{"compound": "bare NiAl(110)", "system": "surface Ni atom (bonded to 6 Al and 4 Ni, and to W of the adsorbate; 0.2 Å below the adsorbate-free surface's top heavy atom) beside intact adsorbed WCl5, coverage 1.08 per nm²", "method": "r2SCAN+rVV10", "shortest bond length Ni-Al [Å]": 2.40, "longest bond length Ni-Al [Å]": 2.50, "shortest bond length Ni-Ni [Å]": 2.75, "longest bond length Ni-Ni [Å]": 2.93, "bond length Ni-W (to the adsorbate) [Å]": 2.43}